Simulation summary

| Crystal | Functional | Remark | Result |
|---|---|---|---|
| amorphous silver-germanium-tellurium (19 at.% Ag, 30 at.% Ge and 51 at.% Te) | r2SCAN+rVV10 | a learned potential made the glass; this method failed its lab check; its conductivities tend to be low | Allen-Feldman thermal conductivity (100 K) 0.155 W/(m K); Allen-Feldman thermal conductivity (150 K) 0.162 W/(m K); Allen-Feldman thermal conductivity (200 K) 0.164 W/(m K); Allen-Feldman thermal conductivity (250 K) 0.165 W/(m K); Allen-Feldman thermal conductivity (400 K) 0.167 W/(m K); Allen-Feldman thermal conductivity (500 K) 0.167 W/(m K) |
| a-Al19.2Ba15.9Hf6.7O58.2 | r2SCAN+rVV10 | a learned potential made the glass | density 5.07 g/cm³ |
| a-Si33.4Ca4.1O45.6N16.9 | r2SCAN with HSE06's shift | a learned potential made the glass | computed Tauc gap 5.623 eV; refractive index at 633 nm 1.644 |
| a-Zr11.4Hf10.5Ta9.8O68.3 | r2SCAN+rVV10 | a learned potential made the glass | density 7.478 g/cm³; Young's modulus 123.202 GPa; mean coordination of the cations 6.212; mean bond length 2.077 Å; formation energy -3.465 eV/atom |